Computed values

We ran r2SCAN meta-GGA on Nb4GaC2N (P-6m2) and found that its interband ε2 (3 eV) is 17 and its interband ε2 (5 eV) is 10.
When Ti$_2$TaPtN (P4/mmm) is calculated with r2SCAN meta-GGA, the interband ε2 (3 eV) is 11 and the interband ε2 (5 eV) is 9.3.
When YPd$_5$Si$_2$ (Immm) is calculated with r2SCAN meta-GGA, the interband ε2 (3 eV) is 9.5 and the interband ε2 (5 eV) is 5.9.
We ran r2SCAN meta-GGA on Ni$_3$Pd$_2$In$_8$ (Cmmm) and found that its interband ε2 (0.5 eV) is 92, its interband ε2 (0.75 eV) is 35, its interband ε2 (1 eV) is 19, its interband ε2 (1.25 eV) is 13, its interband ε2 (1.5 eV) is 9.6 and its interband ε2 (2 eV) is 12.
We ran r2SCAN meta-GGA on HoGa$_3$ (P6$_3$/mmc) and found that its interband ε2 (0.5 eV) is 143, its interband ε2 (0.75 eV) is 91, its interband ε2 (1 eV) is 61, its interband ε2 (1.25 eV) is 44, its interband ε2 (1.5 eV) is 43 and its interband ε2 (2 eV) is 32.
When Ta$_8$Ir (I4/mmm) is calculated with r2SCAN meta-GGA, the interband ε2 (3 eV) is 15 and the interband ε2 (5 eV) is 13.
We ran r2SCAN+rVV10 on ZrSnSe$_3$S (Pmn2$_1$) and found that its interband ε2 (3 eV) is 6.3 and its interband ε2 (5 eV) is 12.
When β-Ni$_3$Sb is calculated with r2SCAN meta-GGA, the interband ε2 (3 eV) is 9.8 and the interband ε2 (5 eV) is 8.0.